At the GGA-PBEsol level, a Sc2InY2N5(010) slab (space group Immm, orthorhombic) (d_slab = 9.3 Å) shows a surface energy of 1.1 J m⁻².
According to DFT-LDA, a Pt3S2Se4(010) slab (space group Cm, monoclinic) (d_slab = 7.4 Å) has a surface energy of 1.4 J m⁻².
In the lab, Y2O3 (cubic, Ia-3) shows a mean surface energy of 1.66 J/m² (surface enthalpy). According to MACE-MPA-0+D3(BJ) (machine-learned potential), the (0001) surface of Y2O3 (yttria) (space group R-3c, rhombohedral) (d_slab = 5.1 Å) has a surface energy of 1.6 J m⁻².
According to MACE-MPA-0 (machine-learned potential), ordered Ge1.5Sn0.5SiN4 (space group C2, monoclinic) has an atomic volume of 12 Å³ per atom.
According to GGA-PBEsol, an YInB2N4(010) slab (space group Cm, monoclinic) (d_slab = 5.8 Å) (remark: doubtful: it includes the strain energy of another functional's geometry) has a surface energy of 0.9 J m⁻².
According to r²SCAN, the (110) surface of Ta5As4 (space group I4/m) (13.8 Å film) has an E_vac − E_F of 4.0 eV.
According to r²SCAN, a neutral Sb_Ga center in ordered Ga0.2Al0.8Sb (space group Cm, monoclinic) (relative to the pure elements, supercell of 50 atoms) has a ΔE_f of 2.0 eV.
According to GGA-PBE, a neutral S_Sn center (next to 3 Se) in ordered Sn0.5Ge0.5S0.25Se0.75 (space group R3m, rhombohedral) (supercell size: 32 atoms) has an average displacement of first-nearest-neighbor atoms away from the defect site of 0.053 Å and a largest displacement magnitude among host-lattice atoms of 0.271 Å.
According to rSCAN, a sheet of 1T-TiSe2 (space group P-3m1) (3 layers) has an average DOS within approximately ±0.2 eV of the Fermi level of 0.237 states/eV per atom.
At the r2SCAN+D3(BJ) level, a sheet of ordered GaSe0.5S0.5 (space group Cm, monoclinic) (4 layers thick) (remark: doubtful) shows an electron effective mass m* of 0.38 m0.
At the DFT-LDA level, a sheet of WSSe (space group P-3m1) (1 layer) (remark: doubtful) shows an ionization potential (IP) of 5.7 eV.
At the GGA-PBEsol level, the (010) surface of Pb2ZrTiO6 (space group Amm2) (16.0 Å film) shows an electron affinity (EA) of 3.1 eV.